We ran DFT (r2SCAN) on Au-197 Mossbauer data on La6Ag3Au (P21/m, #11) and found that its QS(Au) is 1.71 mm/s, its Vzz(Au) is 14.2 ×10²¹ V/m² and its (Vxx − Vyy)/Vzz at the Au site is 0.91. We ran DFT (r2SCAN) on Ca5In2Sb (I4/mcm, #140) and found that its Vzz(In) is 6.07 ×10²¹ V/m², its (Vxx − Vyy)/Vzz at the In site is 0.15, its absolute value of the nuclear quadrupole coupling constant of indium is 113 MHz, its max. NQR freq. (In) is 18.9 MHz, its Vzz(Sb) is -3.04 ×10²¹ V/m² and its (Vxx − Vyy)/Vzz at the Sb site is 0.00. We ran r2SCAN+rVV10 with HSE06 band edges on substitutional oxygen on the sulfur site in CdI2-type hafnium disulphide (in the growth that favours it most) and found that its charge-state 0 formation energy (EF at the VB maximum) is 0.73 eV. When double perovskite Ca2AlTaO6 is calculated with DFT (r2SCAN), the electron polaron effective mass is 4.7 mₑ. We ran DFT (r2SCAN) on Zr3NiPt2Zn3 (P-62m) and found that its Vzz(Pt) is 30.9 ×10²¹ V/m² and its (Vxx − Vyy)/Vzz at the Pt site is 0.00. When BaFe12O19 (P63/mmc) is calculated with r2SCAN+SOC, the magnetic anisotropy energy density is 0.25 MJ/m³ and the magnetic anisotropy ΔE is 0.046 meV per magnetic atom. Measurements on BaFe12O19 (P63/mmc) find a magnetic anisotropy constant of 0.33 MJ/m³ (K1). We ran DFT (r2SCAN) on Ir-193 Mossbauer data on LaIrSn2 (Immm, #71) and found that its QS(Ir) is 2.57 mm/s, its Vzz(Ir) is 14.5 ×10²¹ V/m² and its (Vxx − Vyy)/Vzz at the Ir site is 0.97. We ran HSE06+SOC on holes in LiHF2 (R-3m) and found that its (S²σ/τ)_max at room temperature is 49 ×10¹⁰ W/(m K² s), its (S²σ/τ)_max at T = 600 K is 71 ×10¹⁰ W/(m K² s) and its (S²σ/τ)_max at T = 900 K is 77 ×10¹⁰ W/(m K² s). When NiAuSn6 (R-3, #148) is calculated with DFT (r2SCAN), the Vzz(Au) is 4.72 ×10²¹ V/m² and the (Vxx − Vyy)/Vzz at the Au site is 0.00. When RuAuZn (P4/nmm, #129) is calculated with DFT (r2SCAN), the absolute value of the nuclear quadrupole coupling constant of gold is 115 MHz and the max. NQR freq. (Au) is 57.6 MHz. We ran r2SCAN+rVV10 on B(10-11) covered by LaPd3(111) and found that its interface dipole barrier is -1.74 eV. We ran DFT (r2SCAN) on La5Al2Sn (I4/mcm, #140) and found that its Vzz(Al) is -0.68 ×10²¹ V/m², its (Vxx − Vyy)/Vzz at the Al site is 0.92, its absolute value of the nuclear quadrupole coupling constant of aluminum is 2.40 MHz and its max. NQR freq. (Al) is 0.643 MHz.